Simulation summary

Compound  Symmetry  Method  Result
Fe<sub>2</sub>MnV  F-43m, No. 216  r²SCAN  interband contribution to ε<sub>2</sub> at 3 eV 19; interband contribution to ε<sub>2</sub> at 5 eV 7.8
Zn<sub>2</sub>Pd<sub>8</sub>Se  Immm, No. 71  r²SCAN  interband contribution to ε<sub>2</sub> at 0.5 eV 63; interband contribution to ε<sub>2</sub> at 0.75 eV 43; interband contribution to ε<sub>2</sub> at 1 eV 38; interband contribution to ε<sub>2</sub> at 1.25 eV 30; interband contribution to ε<sub>2</sub> at 1.5 eV 28; interband contribution to ε<sub>2</sub> at 2 eV 22
AlNiCoHf  F-43m, No. 216  r²SCAN  interband contribution to ε<sub>2</sub> at 3 eV 8.7; interband contribution to ε<sub>2</sub> at 5 eV 14
Ga<sub>2</sub>CuPd<sub>4</sub>Ca  R-3m, No. 166  r²SCAN  interband contribution to ε<sub>2</sub> at 0.5 eV 69; interband contribution to ε<sub>2</sub> at 0.75 eV 30; interband contribution to ε<sub>2</sub> at 1 eV 13; interband contribution to ε<sub>2</sub> at 1.25 eV 11; interband contribution to ε<sub>2</sub> at 1.5 eV 9.8; interband contribution to ε<sub>2</sub> at 2 eV 13
Al<sub>5</sub>Zn<sub>4</sub>  I4/mmm, No. 139  r²SCAN  interband contribution to ε<sub>2</sub> at 3 eV 9.4; interband contribution to ε<sub>2</sub> at 5 eV 1.4
ZnCo<sub>6</sub>Fe  P-6m2, No. 187  r²SCAN  interband contribution to ε<sub>2</sub> at 0.5 eV 133; interband contribution to ε<sub>2</sub> at 0.75 eV 51; interband contribution to ε<sub>2</sub> at 1 eV 39; interband contribution to ε<sub>2</sub> at 1.25 eV 28; interband contribution to ε<sub>2</sub> at 1.5 eV 26; interband contribution to ε<sub>2</sub> at 2 eV 26
Ga<sub>2</sub>CaGe  Pnma, No. 62  r²SCAN  interband contribution to ε<sub>2</sub> at 0.5 eV 49; interband contribution to ε<sub>2</sub> at 0.75 eV 40; interband contribution to ε<sub>2</sub> at 1 eV 31; interband contribution to ε<sub>2</sub> at 1.25 eV 26; interband contribution to ε<sub>2</sub> at 1.5 eV 30; interband contribution to ε<sub>2</sub> at 2 eV 31
GaPtScGe  C2/m, No. 12  r²SCAN  interband contribution to ε<sub>2</sub> at 0.5 eV 34; interband contribution to ε<sub>2</sub> at 0.75 eV 24; interband contribution to ε<sub>2</sub> at 1 eV 24; interband contribution to ε<sub>2</sub> at 1.25 eV 28; interband contribution to ε<sub>2</sub> at 1.5 eV 27; interband contribution to ε<sub>2</sub> at 2 eV 22
Bi<sub>4</sub>Pt<sub>3</sub>Rh  P2/m, No. 10  r²SCAN  interband contribution to ε<sub>2</sub> at 3 eV 12; interband contribution to ε<sub>2</sub> at 5 eV 7.1
BiAu<sub>2</sub>Ca  Fm-3m, No. 225  r²SCAN  interband contribution to ε<sub>2</sub> at 3 eV 7.5; interband contribution to ε<sub>2</sub> at 5 eV 6.7
Ca3Rh2Sb3  Cmcm  r²SCAN  interband contribution to ε<sub>2</sub> at 3 eV 9.6; interband contribution to ε<sub>2</sub> at 5 eV 7.2
AlRh<sub>3</sub>  P6<sub>3</sub>/mmc, No. 194  r²SCAN  interband contribution to ε<sub>2</sub> at 3 eV 18; interband contribution to ε<sub>2</sub> at 5 eV 6.4
Ti2Rh3Ir3  Pm  r²SCAN  interband contribution to ε<sub>2</sub> at 0.5 eV 71; interband contribution to ε<sub>2</sub> at 0.75 eV 48; interband contribution to ε<sub>2</sub> at 1 eV 34; interband contribution to ε<sub>2</sub> at 1.25 eV 31; interband contribution to ε<sub>2</sub> at 1.5 eV 35; interband contribution to ε<sub>2</sub> at 2 eV 39
Al<sub>2</sub>ZnTi<sub>3</sub>  P4/mmm, No. 123  r²SCAN  interband contribution to ε<sub>2</sub> at 3 eV 13; interband contribution to ε<sub>2</sub> at 5 eV 8.4
Al<sub>3</sub>AgCa  Cmcm, No. 63  r²SCAN  interband contribution to ε<sub>2</sub> at 3 eV 17; interband contribution to ε<sub>2</sub> at 5 eV 3.8
Zn<sub>2</sub>Cu<sub>4</sub>Sc  I4/mmm, No. 139  r²SCAN  interband contribution to ε<sub>2</sub> at 0.5 eV 97; interband contribution to ε<sub>2</sub> at 0.75 eV 44; interband contribution to ε<sub>2</sub> at 1 eV 37; interband contribution to ε<sub>2</sub> at 1.25 eV 28; interband contribution to ε<sub>2</sub> at 1.5 eV 19; interband contribution to ε<sub>2</sub> at 2 eV 13